Simulation summary

Task: estimate the DFT-LDA result for the (100) surface plane of tetragonal rutile vanadium dioxide (9.1 Å thick film).
Answer: net magnetic moment 0.3 μB per atom

Q: What does GGA-PBE give for tetragonal SrPbHfTiO6 in I-4, tetragonal?
A: The formation energy is -2.9 eV per atom.

Q: What does DFT-LDA give for the (001) surface plane of MnP-type platinum silicide (14.8 Å thick film) (remark: doubtful: it includes the strain energy of another functional's geometry)?
A: The surface energy is 1.8 J/m².

Q: What does DFT-LDA give for the (110) surface plane of CsCl-type VMn (11.9 Å thick film) (remark: doubtful)?
A: The density of states within about 0.2 eV of the Fermi level is 0.803 states/eV per atom.

Task: estimate the GGA-PBEsol result for the (11-20) surface plane of trigonal MoSi3C4 in P3m1, trigonal (6.2 Å thick film).
Answer: electron affinity 4.6 eV

Task: estimate the GGA-PBEsol result for the (11-20) surface plane of trigonal BaTaSbO6 in P312, trigonal (10.7 Å thick film).
Answer: calculated band gap 2.6 eV

Task: estimate the SevenNet-0 (machine-learned potential) result for the (100) surface of CaRuO3 in Pnma (5.5 Å film).
Answer: surface energy 1.0 J/m²

Q: What does DFT-LDA give for a neutral vacant carbon site in tetragonal Sn3C2Ge in I-4m2, tetragonal (cell size N_atoms = 30)?
A: The density of states within about 0.4 eV of the Fermi level is 0.263 states/eV per atom.

Q: What does r2SCAN meta-GGA give for the (100) surface plane of tetragonal KLaTiO4 in P4/nmm, tetragonal (5.7 Å thick film)?
A: The mean distance to the nearest neighbour is 2.090 Å, the distance between the film's outermost nuclei is 4.143 Å and the shortest distance between two atoms is 1.705 Å.

Q: What does GGA-PBEsol give for the (001) surface of CsI3 in Pnma (10.5 Å film)?
A: The electron affinity is 4.2 eV.

Task: estimate the r2SCAN meta-GGA result for the (11-20) surface plane of rhombohedral ScAlN2 in R3m, rhombohedral (8.2 Å thick film).
Answer: surface energy 1.6 J/m²

Q: What does B3LYP give for the neutral lithium interstitial in monoclinic YLuTa2O8 in P2, monoclinic (cell size N_atoms = 24)?
A: The calculated gap between filled and empty levels is 0.000 eV, the net spin moment of the cell is 1 μB and the largest spin moment on one atom is 0.516 μB.

Q: What does GGA-PBE give for a neutral titanium-on-hafnium antisite in trigonal HfTi2 in P-3m1, trigonal (cell size N_atoms = 24) (remark: doubtful: the average over energy may be far from the value at the Fermi level itself, and can even change the other way)?
A: The density of states within about 0.4 eV of the Fermi level is 1.157 states/eV per atom.

Task: estimate the r2SCAN meta-GGA result for tetragonal Ru2Fe4CoNi5 in I4mm, tetragonal (remark: doubtful: it includes the strain energy of another functional's geometry).
Answer: energy of mixing from RuFe2Ni3 and RuFe2Co3 in the P4/mmm structure 17.98 meV/atom

Task: estimate the PBE+D4 result for tetragonal KBi2 in I41/amd, tetragonal (remark: doubtful).
Answer: density of states within about 0.4 eV of the Fermi level 0.460 states/eV per atom

Task: estimate the rev-vdW-DF2 result for a nanosheet of tetragonal CuSnO2 in P4mm, tetragonal (N = 2 layers) (remark: doubtful).
Answer: work function 5.4 eV

Q: What does PET-OMat-S (machine-learned potential) give for monoclinic Cs3LaLu2S6 in C2/m, monoclinic?
A: The formation energy is -1.8 eV per atom.

Task: estimate the r2SCAN meta-GGA result for the (100) surface plane of orthorhombic PtNiSi2 in Pmn21, orthorhombic (14.0 Å thick film).
Answer: work function 4.9 eV

Q: What does GGA-PBEsol give for monoclinic SnGe2Si5C4 in Pm, monoclinic?
A: The density of states within about 0.4 eV of the Fermi level is 0.205 states/eV per atom.

Task: estimate the r2SCAN meta-GGA result for a neutral Si vacancy in Co2ZrSi2 in Fmmm (under -1% of biaxial strain in the (110) plane (on the ordered crystal's own axes), 25-atom cell).
Answer: density of states within about 0.4 eV of the Fermi level 0.626 states/eV per atom

Q: What does HSE06@PBE give for Bi4PO4Cl in C2/m?
A: The calculated band gap is 1.0 eV.

Q: What does GGA-PBE give for the neutral hydrogen interstitial in trigonal YSc2N3 in P-3m1, trigonal (24-site supercell, all Δμ = 0 relative to the elemental phases) (remark: doubtful: it includes the strain energy of another functional's geometry)?
A: The formation energy is 0.7 eV.

Task: estimate the GGA-PBEsol result for the (001) surface plane of rock-salt indium nitride (11.8 Å thick film) (remark: doubtful: it includes the strain energy of another functional's geometry).
Answer: surface energy 1.0 J/m²

Q: What does DFT-LDA give for the (11-20) surface plane of rhombohedral LiAgCl2 in R3m, rhombohedral (6.0 Å thick film)?
A: The electron affinity is 3.9 eV.